Computed values

FeIr2 [C2/m]; HSE12s (remark: not the ground state); calculated band gap: 0.0 eV